First-principles data

At the r2SCAN+rVV10 level, the reaction Ru(EtCp)2 → C14H17Ru* + H* (by C-H scission; Ru(EtCp)2 = bis(ethylcyclopentadienyl)ruthenium) at a full inhibitor layer of 1,3-dimethylimidazol-2-ylidene (bound by IMe → C5H7N2* + ½ H2; 3.4 per nm²) on pristine Cu(111) (in-plane cell area 1.48 nm²) (remark: an unconfirmed saddle; the inhibitors move aside, over an unknown barrier) shows an interatomic distance between the reacting carbon and hydrogen atoms at the transition state of 1.69 Å, an interatomic distance between the reacting hydrogen and copper atoms at the transition state of 1.81 Å and an interatomic distance between the reacting carbon and copper atoms at the transition state of 2.22 Å.
At the r2SCAN+rVV10 level, the reaction Ru(tmm)(CO)3 → C7H5O3Ru* + H* (by C-H scission; Ru(tmm)(CO)3 = tricarbonyl(trimethylenemethane)ruthenium) at a full inhibitor layer of (dimethylamino)trimethylsilane (bound by SiMe3(NMe2) → SiC5H14N* + ½ H2; 2.0 per nm²), less one molecule per cell, on bare W(110) (1.48 nm² cell) shows an interatomic distance between the reacting carbon and hydrogen atoms at the transition state of 1.53 Å, an interatomic distance between the reacting hydrogen and tungsten atoms at the transition state of 1.80 Å and an interatomic distance between the reacting carbon and tungsten atoms at the transition state of 2.22 Å.
According to r2SCAN+rVV10, the reaction Ta(NMe2)5 → C10H29N5Ta* + H* (by C-H scission; Ta(NMe2)5 = pentakis(dimethylamido)tantalum) at a full inhibitor layer of acetylacetone (enol) (bound by Hacac → C5H7O2* + ½ H2; 2.5 per nm²), less one molecule per cell, on pristine Ru(0001) (in-plane cell area 1.57 nm²) has an interatomic distance between the reacting carbon and hydrogen atoms at the transition state of 1.62 Å, an interatomic distance between the reacting hydrogen and ruthenium atoms at the transition state of 1.61 Å and an interatomic distance between the reacting carbon and ruthenium atoms at the transition state of 2.34 Å.
According to r2SCAN+rVV10, the reaction MoO2(acac)2 → C10H13MoO6* + H* (by C-H scission; MoO2(acac)2 = bis(acetylacetonato)dioxomolybdenum) at a full inhibitor layer of acetic acid (bound by AcOH → C2H3O* + O* + ½ H2; 3.9 per nm²), less one molecule per cell, on pristine Mo(110) (in-plane cell area 1.54 nm²) has an interatomic distance between the reacting carbon and hydrogen atoms at the transition state of 1.72 Å, an interatomic distance between the reacting hydrogen and molybdenum atoms at the transition state of 2.04 Å and an interatomic distance between the reacting carbon and molybdenum atoms at the transition state of 3.43 Å.
At the r2SCAN+rVV10 level, the reaction Hf(NMe2)4 → C8H23HfN4* + H* (by C-H scission; Hf(NMe2)4 = tetrakis(dimethylamido)hafnium) at a full inhibitor layer of (dimethylamino)trimethylsilane (bound by SiMe3(NMe2) → SiC5H14N* + ½ H2; 2.0 per nm²), less one molecule per cell, on pristine Co(0001) (in-plane cell area 1.47 nm²) (remark: an unconfirmed saddle) shows an interatomic distance between the reacting carbon and hydrogen atoms at the transition state of 1.70 Å, an interatomic distance between the reacting hydrogen and cobalt atoms at the transition state of 1.65 Å and an interatomic distance between the reacting carbon and cobalt atoms at the transition state of 2.42 Å.